Calculated properties

Crystal  Symmetry  Method  Result  measured
lithium iodide  #156  hybrid DFT (HSE06)  computed smallest valence-to-conduction band separation at the same k-point 4.24 eV; ρ_calc 3.41 g/cm3; signed distance to the hull of all other phases (positive above) 99 meV/atom  LiI (B1, Fm-3m): density = 4.06 g/cm³; LiI (rock salt, Fm-3m): band gap = 6.1 eV (mostly low-temperature values)
CoI2RhTe2  #8  hybrid DFT (HSE06)  computed smallest valence-to-conduction band separation at the same k-point 1.70 eV  -
F6YbZr  #225  hybrid DFT (HSE06)  computed smallest valence-to-conduction band separation at the same k-point 1.95 eV  -
Cl2S2Zr  #12  DFT-PBE  computed smallest valence-to-conduction band separation at the same k-point 1.66 eV  -